First-principles data

Compound & Symmetry & Functional & Result \\
\hline
PdS2 (palladium sulfide) & Pnnm, no. 58 & DFT-r2SCAN & unscreened plasma energy of free electrons 4.44 eV; least unscreened plasma energy over polarisations 4.04 eV; lowest plasmon 3.99 eV; width of clear window above plasmon 0.00 eV; sunlight absorbed by an opaque piece 45 %; daylight through a 10 nm film 55 % \\
Ti3RhPdIn3 & P-6 & DFT-r2SCAN & unscreened plasma energy of free electrons 2.96 eV; least unscreened plasma energy over polarisations 2.14 eV; lowest plasmon 13.11 eV; plasmonic quality −ε1/ε2 at 633 nm 0.02; sunlight absorbed by an opaque piece 42 %; daylight through a 10 nm film 22 % \\
MgMn4S8 (magnesium manganese sulfide) & F-43m, no. 216 & DFT-r2SCAN & unscreened plasma energy of free electrons 2.17 eV; lowest plasmon 20.01 eV; sunlight absorbed by an opaque piece 65 %; daylight through a 10 nm film 48 %; mean interband ε2 from 800 to 2500 nm 9.5 \\
CaMgInGa & F-43m & DFT-r2SCAN & unscreened plasma energy of free electrons 4.02 eV; lowest plasmon 11.93 eV; plasmonic quality −ε1/ε2 at 633 nm 2.3; sunlight absorbed by an opaque piece 20 %; daylight through a 10 nm film 41 %; mean interband ε2 from 800 to 2500 nm 52 \\
Ti4W2Si3C3 & C2/c & DFT-r2SCAN & unscreened plasma energy of free electrons 3.48 eV; least unscreened plasma energy over polarisations 2.59 eV; lowest plasmon 21.80 eV; sunlight absorbed by an opaque piece 44 %; daylight through a 10 nm film 28 %; width of hyperbolic range 0.00 eV \\
NbFe9Al2 & P4/mmm & DFT-r2SCAN & unscreened plasma energy of free electrons 2.99 eV; least unscreened plasma energy over polarisations 2.40 eV; lowest plasmon 19.37 eV; plasmonic quality −ε1/ε2 at 633 nm 0.13; sunlight absorbed by an opaque piece 38 %; daylight through a 10 nm film 17 % \\
B2 TiRu & - & DFT-r2SCAN & unscreened plasma energy of free electrons 4.73 eV; lowest plasmon 10.93 eV; sunlight absorbed by an opaque piece 44 %; daylight through a 10 nm film 9 %; mean interband ε2 from 800 to 2500 nm 15 \\
NbTe2 (niobium telluride) & Fmm2, no. 42 & r²SCAN+rVV10 & unscreened plasma energy of free electrons 1.56 eV; least unscreened plasma energy over polarisations 0.95 eV; lowest plasmon 6.86 eV; interband onset 0.56 eV; sunlight absorbed by an opaque piece 63 %; daylight through a 10 nm film 37 % \\
C15 TiFe2 & Fd-3m, no. 227 & DFT-r2SCAN & unscreened plasma energy of free electrons 4.04 eV; lowest plasmon 9.51 eV; plasmonic quality −ε1/ε2 at 633 nm 0.20; sunlight absorbed by an opaque piece 39 %; daylight through a 10 nm film 18 %; mean interband ε2 from 800 to 2500 nm 39 \\
Ti8PtCu3 & P4/mmm & DFT-r2SCAN & unscreened plasma energy of free electrons 2.80 eV; least unscreened plasma energy over polarisations 1.91 eV; lowest plasmon 14.82 eV; plasmonic quality −ε1/ε2 at 633 nm 0.04; sunlight absorbed by an opaque piece 39 %; daylight through a 10 nm film 16 % \\
Ba2AuGa3 intermetallic & Fmmm, no. 69 & DFT-r2SCAN & unscreened plasma energy of free electrons 3.41 eV; least unscreened plasma energy over polarisations 1.76 eV; lowest plasmon 9.87 eV; plasmonic quality −ε1/ε2 at 633 nm 0.52; sunlight absorbed by an opaque piece 47 %; daylight through a 10 nm film 49 % \\
CuPd3Se6 (copper palladium selenide) & R3, no. 146 & DFT-r2SCAN & unscreened plasma energy of free electrons 2.77 eV; least unscreened plasma energy over polarisations 2.54 eV; lowest plasmon 19.49 eV; plasmonic quality −ε1/ε2 at 633 nm 0.21; sunlight absorbed by an opaque piece 36 %; daylight through a 10 nm film 22 % \\
PdAlO2 (palladium aluminum oxide) & R-3m, no. 166 & DFT-r2SCAN & unscreened plasma energy of free electrons 4.05 eV; least unscreened plasma energy over polarisations 1.07 eV; lowest plasmon 3.23 eV; interband onset 0.54 eV; width of clear window above plasmon 0.32 eV; sunlight absorbed by an opaque piece 58 % \\
RhPt intermetallic & Pmmn, no. 59 & DFT-r2SCAN & unscreened plasma energy of free electrons 7.70 eV; least unscreened plasma energy over polarisations 7.27 eV; plasmonic quality −ε1/ε2 at 633 nm 1.2; sunlight absorbed by an opaque piece 17 %; daylight through a 10 nm film 13 %; width of hyperbolic range 0.00 eV \\
GaHf4S8 (gallium hafnium sulfide) & R-3m, no. 166 & DFT-r2SCAN & unscreened plasma energy of free electrons 2.16 eV; least unscreened plasma energy over polarisations 0.44 eV; lowest plasmon 1.03 eV; width of clear window above plasmon 1.27 eV; sunlight absorbed by an opaque piece 72 %; daylight through a 10 nm film 72 % \\
MoCr4Pt intermetallic & F-43m, no. 216 & DFT-r2SCAN & unscreened plasma energy of free electrons 3.60 eV; lowest plasmon 12.43 eV; sunlight absorbed by an opaque piece 35 %; daylight through a 10 nm film 10 %; mean interband ε2 from 800 to 2500 nm 61 \\